Calculated properties

With r2SCAN, we obtain for the (102) surface of NdNiSb2 [P4/nmm] (no spin) a work function φ of 4.31 eV.
Calculations on the (110) surface of Au3Hg [Pm-3m] with r2SCAN yield a work function φ of 4.75 eV.
Calculations on the (116) surface of TiFe4Co4ZnGa2 [I-4m2] with r2SCAN yield a work function φ of 4.59 eV.
Calculations on the (10-3) surface of Pt5Se4 [P21/c] with r2SCAN yield a work function φ of 5.26 eV.
Calculations on the (111) surface of Ni3Rh8 [C2/m] with r2SCAN yield a work function φ of 4.56 eV.
Calculations on the (011) surface of YTcRu [Imma, #74] with r2SCAN yield a work function φ of 2.59 eV.
With r2SCAN+rVV10, we obtain for the (001) surface of Ba6Bi3O2 [I4/mmm, #139] a work function φ of 3.30 eV.
Calculations on the (101) surface of NiCu2Al6 [I4/mmm, #139] (no spin) with r2SCAN yield a work function φ of 4.45 eV.
With r2SCAN, we obtain for the (001) surface of Ca2LaTi3N6 [Pmmn, #59] a work function φ of 2.42 eV.
Calculations on the (103) surface of TaNi2B2 [I4/mmm] with r2SCAN yield a work function φ of 4.65 eV.
With r2SCAN, we obtain for the (010) surface of BaRu2O4 [Pmmn, #59] a work function φ of 1.79 eV.
Calculations on the (30-34) surface of Zr6BeB11 [P-62m, #189] with r2SCAN yield a work function φ of 3.75 eV.
Calculations on the (111) surface of Na2Pd5P3 [C2/c, #15] with r2SCAN yield a work function φ of 3.53 eV.
With r2SCAN, we obtain for the (103) surface of BiSc4Si2O4 [I4/mmm, #139] a work function φ of 4.12 eV.
With r2SCAN, we obtain for the (113) surface of LiAg6Au [P4/mmm] a work function φ of 4.14 eV.
Calculations on the (12-1) surface of Ca2Sc4O7 [P-1, #2] with r2SCAN yield a work function φ of 2.64 eV.
With r2SCAN, we obtain for the (01-13) surface of Au2In3 [P-3m1, #164] a work function φ of 4.31 eV.
With r2SCAN+rVV10, we obtain for the (103) surface of ZnSb2 [I-42d] a work function φ of 5.01 eV.
Calculations on the (001) surface of ordered Ba0.5Sr0.5OsIrB2 [P-4m2, #115] with r2SCAN yield a work function φ of 1.94 eV.
Calculations on the (102) surface of CsIn2SbAs [Pmmn, #59] with r2SCAN+rVV10 yield a work function φ of 3.73 eV.
With r2SCAN+rVV10, we obtain for the (30-31) surface of TaAu2 [P6/mmm, #191] a work function φ of 4.82 eV.
Calculations on the (111) surface of Sc3Se4 [Cmmm, #65] with r2SCAN yield a work function φ of 4.02 eV.
Calculations on the (311) surface of Li2Ti5N7 [C2/m, #12] with r2SCAN yield a work function φ of 3.54 eV.
Calculations on the (100) surface of B2 HfPt with r2SCAN yield a work function φ of 4.53 eV.